Calculated properties

Formula, System, Theory, Remark, "⟨E_seg⟩ per antisite atom (bulk CuAl₂ substitutional reference, negative if bound) [eV]"
Al substituting for Cu at the asymmetric 37° grain boundary (-4 -3 5)/(-1 0 1) in θ-CuAl2, "lowest arrangement found, 6.94 antisite atoms per nm²", r2SCAN, not checked against measurements; a lower structure may exist, -0.29